First-principles data

According to r2SCAN meta-GGA, SiC (polytype 3C, space group F-43m, dopant Mg, C-site dopant occupancy 3.12%, concentration 1.5×10²¹ cm⁻³) (periodic array of neutral dopants, at the undoped r2SCAN lattice, lowest competing form, site symmetry 3m) (remark: not checked against measurements) has an excess energy over the preferred structure with the dopant on a site of 3m symmetry of 0.11 eV, a mean NN distance dNN of Mg of 2.369 angstrom, a minimum nearest-neighbor bond length d_min of Mg of 2.240 angstrom, a longest first-neighbour distance around the magnesium atom of 2.412 angstrom, a Mg displacement from the substitutional site of 0.69 angstrom and a net magnetic moment per dopant of 2 Bohr magnetons.